compound; space group; theory; ΔHf [eV/atom]
Nb5Ga4; P63/mcm; PBE; -0.35